Calculated properties

According to r2SCAN+rVV10, a monoclinic Cd₅F₅H₆O₇Tl(112̄) slab (Pm) has a γ_surf of 0.75 J/m^2.
At the HSE06 level, orthorhombic Mn₂O₈Si₃ (P222₁) shows a theoretical smallest direct band-gap energy Eg,dir of 2.18 eV.
According to r2SCAN+rVV10, orthorhombic cesium magnesium telluride (Cs₂Mg₃Te₄) (Ibam) has a ΔEf of -1.23 eV atom⁻¹.
At the r2SCAN+rVV10 level, Pb2InSbTe4 (R-3m) shows a shear modulus of elasticity of 23.4 GPa and an elastic modulus of 58 GPa.
At the r2SCAN level, a full-Heusler Co₂MnSi(331) slab shows a γ_surf of 2.65 J/m^2.
When GaN (P63mc) is measured, the shear modulus is 121 GPa (wurtzite, single crystal, indentation) and the Young's modulus is 308 GPa (single crystal). At the r2SCAN+rVV10 level, gallium nitride (GaN) shows a shear modulus of elasticity of 114 GPa and an elastic modulus of 287 GPa.
At the r2SCAN level, orthorhombic cesium tin iodide (CsSnI₃) (Pnma) shows a K0 of 16 GPa.
According to r2SCAN, orthorhombic nickel molybdenum oxide (NiMoO₃) (Cmcm) has a ρ_calc of 6.81 g cm⁻³, a signed distance to the hull of all other phases (positive above) of 50 meV/atom and an atomisation energy per atom of 5.45 eV atom⁻¹.
According to r2SCAN+rVV10, the (210) surface of SrI2 (Pbca) has a γ_surf of 0.29 J/m^2.
According to r2SCAN, orthorhombic scandium aluminum nitride (ScAl₂N₃) (Cmc2₁) has a volume of 11.5 Å^3/atom.
According to r2SCAN+rVV10, an orthorhombic CClN(210) slab (Pmmn) has a γ_surf of 0.11 J/m^2.
According to r2SCAN, tetragonal hafnium germanide (Hf₆Ge) (I4/mcm) has a volume of 21.4 Å^3/atom.
At the PBEsol+DMFT at 600 K with J = 0.44 eV and a fixed double counting level, Ta4Co8CuAl3 (Pm-3m) (j: 0.44, double counting: fixed, bands: pbesol, kelvin: 600) shows a magnetic-ion share of the DMFT DOS at the gap edge where that share is smaller (0 if gapless or if a wide band sets the gap) of 0.00 %.
At the the RPA on the volume (on r2SCAN's orbitals) level, trigonal GeK₃Ni₃O₁₇Ta₃ (P3m1) shows a volume in the random-phase approximation of 10.99 Å^3/atom.
According to r2SCAN+rVV10, tetragonal intermetallic Rh₂Al₂Bi (I4/mmm) has a volume of 16.7 Å^3/atom.
At the r2SCAN level, tetragonal platinum indium selenide (PtIn₂Se₅) (I4̄m2) shows a ΔEf of -0.58 eV atom⁻¹.